DFT results

hydroxylated monoclinic ZrO2(-111) surface (4.5 bridging OH/nm²), C atom (bonded to 3 C and Hf; one of 2 alike) of intact adsorbed Hf(MeCp)2Me(OMe), at a coverage of 0.75/nm²; r²SCAN+rVV10; shortest C–C bond length 1.40 Å; maximum C–C bond length 1.49 Å; d(C–Hf) 2.69 Å; vertical distance above the highest heavy atom of the adsorbate-free surface 2.8 Å